Computed values

When In3TeSe3 (R-3) (at 300 K) is calculated with r2SCAN+rVV10 (remark: metallic, and in good metals electrons carry most of the heat; the lattice part leaves out scattering by electrons, so may be too high), the κL along a in a single 100 nm grain is 1.2 W/(m·K), the intragrain lattice thermal conductivity along b for a grain size of 100 nm is 1.2 W/(m·K) and the κL ∥ c (within one 100 nm grain) is 0.34 W/(m·K).
We ran r2SCAN+rVV10 on MgGaAlTeSe3 (P1) (at 600 K) and found that its κL along a in a single 100 nm grain is 1.8 W/(m·K), its intragrain lattice thermal conductivity along b for a grain size of 100 nm is 1.9 W/(m·K) and its κL ∥ c (within one 100 nm grain) is 2.4 W/(m·K).
We ran r2SCAN+rVV10 on Ag2MnInSe4 (I-4) (at 300 K) (remark: metallic, and in good metals electrons carry most of the heat; the lattice part leaves out scattering by electrons, so may be too high) and found that its κL along a in a single 100 nm grain is 0.70 W/(m·K), its intragrain lattice thermal conductivity along b for a grain size of 100 nm is 0.70 W/(m·K) and its κL ∥ c (within one 100 nm grain) is 0.66 W/(m·K).
When ZnPtTeO6 (P42nm) (at 300 K) is calculated with r²SCAN, the κL along a in a single 100 nm grain is 9.8 W/(m·K), the intragrain lattice thermal conductivity along b for a grain size of 100 nm is 9.8 W/(m·K) and the κL ∥ c (within one 100 nm grain) is 10 W/(m·K).
We ran r2SCAN+rVV10 on MgGa2Te4 (R-3m) (at 600 K) and found that its κL along a in a single 100 nm grain is 2.1 W/(m·K), its intragrain lattice thermal conductivity along b for a grain size of 100 nm is 2.1 W/(m·K) and its κL ∥ c (within one 100 nm grain) is 0.35 W/(m·K).
When MgInAlSe4 (I-4) (at 600 K) is calculated with r2SCAN+rVV10, the κL along a in a single 100 nm grain is 1.5 W/(m·K), the intragrain lattice thermal conductivity along b for a grain size of 100 nm is 1.5 W/(m·K) and the κL ∥ c (within one 100 nm grain) is 2.1 W/(m·K).
When CaAl2Te4 (P4/nbm) (at 300 K) is calculated with r2SCAN+rVV10, the κL along a in a single 100 nm grain is 0.92 W/(m·K), the intragrain lattice thermal conductivity along b for a grain size of 100 nm is 0.92 W/(m·K) and the κL ∥ c (within one 100 nm grain) is 2.2 W/(m·K).
When Zr3Ni4Bi2Sb2 (I-42m) (at 600 K) is calculated with r²SCAN, the κL along a in a single 100 nm grain is 2.2 W/(m·K), the intragrain lattice thermal conductivity along b for a grain size of 100 nm is 2.2 W/(m·K) and the κL ∥ c (within one 100 nm grain) is 1.9 W/(m·K).
When Cs2Cd(SeO3)2 (R-3m) (at 300 K) is calculated with r²SCAN, the κL along a in a single 100 nm grain is 1.3 W/(m·K), the intragrain lattice thermal conductivity along b for a grain size of 100 nm is 1.3 W/(m·K) and the κL ∥ c (within one 100 nm grain) is 0.65 W/(m·K).
We ran r²SCAN on RbZn4As3 (P4/mmm) (at 300 K) and found that its κL along a in a single 100 nm grain is 1.7 W/(m·K), its intragrain lattice thermal conductivity along b for a grain size of 100 nm is 1.7 W/(m·K) and its κL ∥ c (within one 100 nm grain) is 0.45 W/(m·K).
When BaSr5Te6 (C2/m) (at 600 K) is calculated with r2SCAN+rVV10, the κL along a in a single 100 nm grain is 2.5 W/(m·K), the intragrain lattice thermal conductivity along b for a grain size of 100 nm is 2.4 W/(m·K) and the κL ∥ c (within one 100 nm grain) is 2.6 W/(m·K).
When Cs4Mg3H10 (Cmce) (at 300 K) is calculated with r²SCAN, the κL along a in a single 100 nm grain is 1.9 W/(m·K), the intragrain lattice thermal conductivity along b for a grain size of 100 nm is 1.1 W/(m·K) and the κL ∥ c (within one 100 nm grain) is 1.1 W/(m·K).
We ran r²SCAN on CuWO3F2 (P21/m) (at 600 K) and found that its κL along a in a single 100 nm grain is 2.5 W/(m·K), its intragrain lattice thermal conductivity along b for a grain size of 100 nm is 1.5 W/(m·K) and its κL ∥ c (within one 100 nm grain) is 2.3 W/(m·K).
We ran r²SCAN on YCuF5 (C2/c) (at 300 K) and found that its κL along a in a single 100 nm grain is 3.3 W/(m·K), its intragrain lattice thermal conductivity along b for a grain size of 100 nm is 1.5 W/(m·K) and its κL ∥ c (within one 100 nm grain) is 2.7 W/(m·K).
When Mg2NbMoO6 (R3) (at 300 K) is calculated with r2SCAN+U, the κL along a in a single 100 nm grain is 5.3 W/(m·K), the intragrain lattice thermal conductivity along b for a grain size of 100 nm is 5.3 W/(m·K) and the κL ∥ c (within one 100 nm grain) is 6.0 W/(m·K).
When Ca3BCNCl2 (Pnma) (at 300 K) is calculated with r²SCAN, the κL along a in a single 100 nm grain is 1.4 W/(m·K), the intragrain lattice thermal conductivity along b for a grain size of 100 nm is 4.9 W/(m·K) and the κL ∥ c (within one 100 nm grain) is 1.9 W/(m·K).
We ran r²SCAN on In2Ti2O7 (C2/m) (at 300 K) and found that its κL along a in a single 100 nm grain is 4.5 W/(m·K), its intragrain lattice thermal conductivity along b for a grain size of 100 nm is 3.7 W/(m·K) and its κL ∥ c (within one 100 nm grain) is 3.9 W/(m·K).
When Na3CrCl6 (P-31c) (at 300 K) is calculated with r2SCAN+U, the κL along a in a single 100 nm grain is 0.73 W/(m·K), the intragrain lattice thermal conductivity along b for a grain size of 100 nm is 0.73 W/(m·K) and the κL ∥ c (within one 100 nm grain) is 0.85 W/(m·K).
We ran r²SCAN on PbAs2O4 (P21/c) (at 300 K) and found that its κL along a in a single 100 nm grain is 0.89 W/(m·K), its intragrain lattice thermal conductivity along b for a grain size of 100 nm is 0.76 W/(m·K) and its κL ∥ c (within one 100 nm grain) is 0.91 W/(m·K).
When Sr6N2Te3 (I4/mmm) (at 600 K) is calculated with r2SCAN+rVV10, the κL along a in a single 100 nm grain is 1.2 W/(m·K), the intragrain lattice thermal conductivity along b for a grain size of 100 nm is 1.2 W/(m·K) and the κL ∥ c (within one 100 nm grain) is 0.55 W/(m·K).
We ran r²SCAN on Al2Si2O7 (C2/c) (at 300 K) and found that its κL along a in a single 100 nm grain is 10 W/(m·K), its intragrain lattice thermal conductivity along b for a grain size of 100 nm is 10 W/(m·K) and its κL ∥ c (within one 100 nm grain) is 11 W/(m·K).
When FeU2S5 (C2/c) (at 600 K) is calculated with r²SCAN, the κL along a in a single 100 nm grain is 1.1 W/(m·K), the intragrain lattice thermal conductivity along b for a grain size of 100 nm is 0.88 W/(m·K) and the κL ∥ c (within one 100 nm grain) is 1.2 W/(m·K).
We ran r²SCAN on La2CuP2O (C2/m) (at 600 K) and found that its κL along a in a single 100 nm grain is 1.3 W/(m·K), its intragrain lattice thermal conductivity along b for a grain size of 100 nm is 2.9 W/(m·K) and its κL ∥ c (within one 100 nm grain) is 1.4 W/(m·K).
When SrAu2F8 (I422) (at 300 K) is calculated with r²SCAN, the κL along a in a single 100 nm grain is 0.98 W/(m·K), the intragrain lattice thermal conductivity along b for a grain size of 100 nm is 0.98 W/(m·K) and the κL ∥ c (within one 100 nm grain) is 1.4 W/(m·K).
When YScW2N6 (C2/c) (at 600 K) is calculated with r²SCAN, the κL along a in a single 100 nm grain is 2.8 W/(m·K), the intragrain lattice thermal conductivity along b for a grain size of 100 nm is 2.2 W/(m·K) and the κL ∥ c (within one 100 nm grain) is 4.0 W/(m·K).
We ran r2SCAN+rVV10 on Sr2SeS (R-3m) (at 300 K) and found that its κL along a in a single 100 nm grain is 5.7 W/(m·K), its intragrain lattice thermal conductivity along b for a grain size of 100 nm is 5.7 W/(m·K) and its κL ∥ c (within one 100 nm grain) is 5.3 W/(m·K).
We ran r²SCAN on NdNbO4 (C2/c) (at 600 K) and found that its κL along a in a single 100 nm grain is 2.0 W/(m·K), its intragrain lattice thermal conductivity along b for a grain size of 100 nm is 1.7 W/(m·K) and its κL ∥ c (within one 100 nm grain) is 2.1 W/(m·K).
When MgCrO4 (Cmcm) (at 300 K) is calculated with r²SCAN, the κL along a in a single 100 nm grain is 9.8 W/(m·K), the intragrain lattice thermal conductivity along b for a grain size of 100 nm is 5.9 W/(m·K) and the κL ∥ c (within one 100 nm grain) is 5.6 W/(m·K).
When Sr2MnZrS5 (Cmc21) (at 600 K) is calculated with r²SCAN, the κL along a in a single 100 nm grain is 1.2 W/(m·K), the intragrain lattice thermal conductivity along b for a grain size of 100 nm is 0.58 W/(m·K) and the κL ∥ c (within one 100 nm grain) is 0.49 W/(m·K).
We ran r²SCAN on GaCrS3 (C2/c) (at 600 K) and found that its κL along a in a single 100 nm grain is 1.5 W/(m·K), its intragrain lattice thermal conductivity along b for a grain size of 100 nm is 1.9 W/(m·K) and its κL ∥ c (within one 100 nm grain) is 2.5 W/(m·K).
We ran r2SCAN+rVV10 on SrGeSe2 (Pmc21) (at 300 K) and found that its κL along a in a single 100 nm grain is 2.5 W/(m·K), its intragrain lattice thermal conductivity along b for a grain size of 100 nm is 1.9 W/(m·K) and its κL ∥ c (within one 100 nm grain) is 1.2 W/(m·K).
We ran r2SCAN+rVV10 on PtSe4 (P21/c) (at 600 K) (remark: metallic, and in good metals electrons carry most of the heat; the lattice part leaves out scattering by electrons, so may be too high) and found that its κL along a in a single 100 nm grain is 0.44 W/(m·K), its intragrain lattice thermal conductivity along b for a grain size of 100 nm is 3.0 W/(m·K) and its κL ∥ c (within one 100 nm grain) is 2.3 W/(m·K).